Calculated properties

According to rev-vdW-DF2, the band of the torsion of OH bonded to Hf (one mode per cell) at the reacting site before the step Hf-O-H* + AlMe3 → Hf-O-AlMe2* + CH4 (earlier: HfCl4 binds at O-H and loses Cl as HCl, then H2O replaces the grafted group's Cl with OH, releasing HCl (three times)) on α-cristobalite SiO2(101) with 4.9 single silanols per nm² (1.6 nm² cell) (remark: not checked against measurements; less sure, as it couples to atoms that were held) has an IR intensity per cell with the field normal to the surface of 18 km/mol.
At the RPBE level, cobalt monosilicide in P213 (B20 structure, (001)[100] shear, other stresses relaxed) shows a τ_true(γ = 18.5%) of 16.0 GPa, a τ_true(γ = 19.2%) of 15.9 GPa, a τ_true(γ = 20.1%) of 15.5 GPa and a τ_true(γ = 21%) of 14.6 GPa.
At the HSE06 level, the Nb_In defect in hexagonal indium mononitride (remark: a further charge may be stable; this method missed its lab check) shows a highest thermodynamically stable charge state of 2 e and a minimum stable charge state of 0.00 e.
According to LAK with a full core hole on r²SCAN geometries, an O atom (neighbours Ga at 1.90 Å (which has 4 O), Ga at 1.93 Å (4 O), Ga at 1.97 Å (4 O); 1.5 Å from the defect) at an O vacancy (charge +2; the missing O was bonded to 3 Ga; nearest metals Ga at 1.4 Å, Ga at 2.2 Å, Ga at 2.4 Å, Ga at 3.4 Å and Ga at 3.5 Å) in indium gallium oxide (amorphous, 1 In per 5 Ga) (remark: such values missed their lab check; a learned potential made the glass; the structure isn't a minimum in HSE06; includes a lasting rearrangement of the glass) has an O K-edge XAS onset shift vs. the same atom in the defect-free structure of 0.90 eV and an O K-edge absorption centroid shift relative to the same atom without the defect of -0.19 eV.
According to r2SCAN, a nearest-neighbor Hf_Zr–Ga_Zr pair in monoclinic zirconium(IV) oxide in P21/c (net charge -1 e) has an O Bader charge averaged over 2 atoms located 1.3 Å from the center of the defect of -1.29 e, a net Bader charge of one oxygen atom located 2.4 Å from the centre of the defect of -1.30 e, a net Bader charge of one oxygen atom located 2.5 Å from the centre of the defect of -1.30 e, a net Bader charge of one oxygen atom located 2.6 Å from the centre of the defect of -1.36 e, a net Bader charge of one oxygen atom located 2.7 Å from the centre of the defect of -1.34 e and a net Bader charge of one oxygen atom located 3.0 Å from the centre of the defect of -1.36 e.
At the LAK on r²SCAN geometries level, Si_B-doped cubic BN (F-43m) at 6.25% B-site occupancy (5.3×10^21 cm^-3) (neutral dopants in a periodic supercell, undoped r2SCAN lattice parameters, without SOC) (remark: the same calculation in HSE06 missed its lab check) shows a calculated band-gap change ΔEg for jellium electron doping of the pure host to the same carrier concentration of -0.099 eV, a conductivity effective mass of the undoped host with an equal electron concentration in jellium of 0.482 m_0 and a bare free-carrier plasmon energy of the impurity-free host with the same number of added electrons in jellium of 3.90 eV.
According to DD-PBE0 on HSE06 geometries, C on Al's site next to Ca on Al's site in α-Al2O3 in R-3c (charge +1, spin 1/2, about C1 symmetry, nucleus: O with 3 Al at 1.78 to 1.94 Å, 2.2 Å from the atom with the most spin) (remark: a lower, rearranged state exists) has an isotropic ¹⁷O HFCC of -69.8 MHz, a ¹⁷O dipolar hyperfine coupling T (A∥ = a_iso + 2T) of -38.4 MHz, a ¹⁷O quadrupolar coupling constant CQ of 5.76 MHz and a spin density integrated over the atom's Voronoi cell of 0.226 electrons.
According to DD-PBE0, interstitial O in amorphous In-Ga oxide (In:Ga = 1:1) (at a site where it rests at charge 0 as a peroxide ion, with O bonded to Ga at 1.90 Å, In at 2.18 Å, In at 2.53 Å, and O bonded to In at 2.13 Å, In at 2.43 Å, Fermi level at the conduction band minimum, against ½O2) (remark: a learned potential made the glass; not checked against measurements, and a related check on crystals missed; a single hole may be bound too weakly; one site in one model; a lower form of another sort isn't counted) has a defect formation energy E^f[X^q] for q = -1 of 0.05 eV.